Computed values

crystal & space group & case & theory & remark & result \\
\hline
the fcc Rh(111) / C40 NbSi2(0001) junction & - & listed from the bottom up, matched at 3:1 surface cells, strained by up to 1.5%, close-packed rows parallel & PBEsol + Landauer transport & the same calculation in r2SCAN missed its lab check on sharp joins of pure metals; an idealized interface & RA product 2.69 fΩ m²; 1 − T̄ for electrons incident from the lower Rh (T̄ = mean transmission probability) 89.2 %; mean interface reflection probability for electrons from the upper NbSi$_2$ 36.1 %; Landauer–Büttiker conductance per unit area 0.2329 ×10¹⁵ S/m² \\
a-HfO$_2$ with a surface OH coverage of 6.7 per nm² & - & reaction MoCl5 → MoCl4* + Cl* at a full inhibitor layer of ethanol (bound by EtOH + OH* → C2H5O* + H2O; 5.9 per nm²), less one molecule per cell,, supercell area 1.19 nm², p$_{gas}$ = 10 Pa & transition-state theory on HSE06-D3(BJ)//r²SCAN+rVV10 & not checked against measurements; in the adsorbed product the ligand only bridges to the surface; its electronic state is in doubt; one patch of a glass that a learned potential made; other bonds change too; the product can fall back, so it assumes a further step that takes 1 s; with estimated vibrations & log10 of the net turnover frequency in s⁻¹ at 250 °C, neglecting competing reactions -13.9; log10 of the net turnover frequency in s⁻¹ at 400 °C, neglecting competing reactions -11.2; log10 of the net turnover frequency in s⁻¹ at 550 °C, neglecting competing reactions -9.6 \\
W(CH$_3$)$_4$* fragmentation step giving W(CH$_3$)$_3$* + CH$_3$* on an W(110) slab & - & - & optB88-vdW//rev-vdW-DF2 & this method puts whole depositions too far uphill & reaction energy relative to isolated adsorbed species, without coadsorbate interactions -0.64 eV \\
fluorite-type CoSi$_2$ & Fm$\bar{3}$m, no. 225 & diffusion of the Nb$_{Co}$-V$_{Co}$ complex, path: the lowest for long-range travel & r²SCAN & a rival form or path lies close; not checked against measurements & lowest principal value of the elastic dipole difference, saddle point minus orientation-averaged ground state (positive = expansive) -2.1 eV; middle eigenvalue of ΔP = P$_{saddle}$ − ⟨P$_{ground}$ state⟩, with ⟨ ⟩ the average over orientations (positive for lattice expansion) 8.7 eV; highest principal value of the activation elastic dipole tensor (saddle point minus orientation-averaged ground state, positive for expansion) 16.9 eV \\